- CdSn2I6 (cadmium tin iodide) (C2/m): HSE06 hybrid DFT computed band gap 2.5 eV
- Cu3Au3Nb2Se8 (copper gold niobium selenide) (R3m), temperature: 600, bands: hse06, carriers: holes, doping: 19: r2SCAN's bands fitted to HSE06's (with spin-orbit coupling) band gap of the bands used, in HSE06 with spin-orbit coupling 1.86 eV
- Bi2S5 (C2): r2SCAN+D4 volume 27 Å³/atom
- Sc2TaB6 (scandium tantalum boride) (P6/mmm): r2SCAN meta-GGA formation energy -1.0 eV/atom
- Pm2GeO5 (P21/c), temperature: 300: HSE06 hybrid DFT lattice thermal conductivity along c at 300 K by the Boltzmann equation in HSE06 2.50 W/(m K)
- PbHgTi2O6 (lead mercury titanium oxide) (P4_2/nmc): r2SCAN+rVV10 shear modulus 93 GPa, Young's modulus 243 GPa
- c-Zr3N4: a model fitted to full electron-phonon transport (PBEsol, on bands fitted to HSE06's, with spin-orbit coupling) peak power factor with electrons 25 μW/(cm K²)
- TiWO4 (titanium tungsten oxide) (C2/m): r2SCAN+rVV10 spin polarisation of the current, negative for the minority spin 0.00 %, root-mean-square Fermi velocity 1.45 10⁵ m/s, lowest plasma frequency of any direction 0.65 eV, resistivity times mean free path 133.0 10⁻¹⁶ Ω m², resistivity times mean free path, along the best axis 115.8 10⁻¹⁶ Ω m², resistivity times mean free path, along the worst axis 153.0 10⁻¹⁶ Ω m²
- HfSnSe3 (hafnium tin selenide) (Pnma): r2SCAN+rVV10 formation energy -1.1 eV/atom
- Al3BS6 (Pmn21), (301) surface: r2SCAN meta-GGA surface energy 0.4 J/m2
- WMoSe4 (P-6m2): rev-vdW-DF2 density 8.01 g/cm³, energy above competing phases 3 meV/atom
- RaTe (Fm-3m): HSE06 with spin-orbit coupling where it matters, at 300 K density-of-states mass of the holes in HSE06 1.06 mₑ
- Sc3SiCl3 (I4_132): r2SCAN meta-GGA formation energy -1.7 eV/atom
- Nb2RhC (R-3m): GGA-PBEsol magnetic moment 0.0 μB/atom
- antiperovskite Sc3InB (Pm-3m), spin-orbit: if heavy: r2SCAN with the coupling to phonons Sommerfeld coefficient γ in r2SCAN, with any correction for spin-orbit coupling 16.63 mJ/(mol K²)
- ZnAl2GeSb4 (I-4), temperature: 300, mass of: Al, mass: 69.7: Boltzmann equation in PET-MAD, on a structure that the potential relaxed and DFT didn't, with Al's mass set to 69.7 mean lattice thermal conductivity at 300 K by the Boltzmann equation in a learned potential, with one element's mass changed 27.12 W/(m K), lattice thermal conductivity in its best direction at 300 K by the Boltzmann equation in a learned potential, with one element's mass changed 28.06 W/(m K), lattice thermal conductivity in its worst direction at 300 K by the Boltzmann equation in a learned potential, with one element's mass changed 25.25 W/(m K), ratio of the best direction's lattice thermal conductivity to the worst's at 300 K by the Boltzmann equation in a learned potential, with one element's mass changed 1.11, mean lattice thermal conductivity with one isotope of each element at 300 K by the Boltzmann equation in a learned potential, with one element's mass changed 27.64 W/(m K), mean width of the phonons, as a share of their frequency, at 300 K by the Boltzmann equation in a learned potential, with one element's mass changed 0.59 %
- HgCdP4 (C2221): r2SCAN+rVV10 magnetic moment 0.0 μB/atom
- YAlO (yttrium aluminum oxide) (P4/nmm): r2SCAN, for the best-conducting or the mean polarisation energy of the lowest plasmon for the best-conducting or the mean polarisation 4.86 eV
- YAgS2 (yttrium silver sulfide) (P-3m1): r2SCAN+rVV10 density 5.10 g/cm³, energy above competing phases 40 meV/atom, cohesive energy 4.95 eV/atom
- intermetallic Na2Hg7 (R-3m), NM calculation: r2SCAN meta-GGA formation energy -0.2 eV/atom
- VO(AsO4) (C2): r2SCAN meta-GGA bulk modulus 40 GPa
- Be5Se4S (P3m1): HSE06 hybrid DFT computed band gap 3.0 eV
- Li2CrVO4 (lithium chromium vanadium oxide) (P2/m): r2SCAN+U density 4.25 g/cm³, energy above competing phases 3 meV/atom
- gamma-MnS (P6_3mc): r2SCAN+rVV10 largest atomic moment 4.11 μB, magnetisation 0.00 T, lead of parallel spins over the best other order -188 meV per magnetic atom [expt.: ordered moment 5 μB (wurtzite, for Mn)]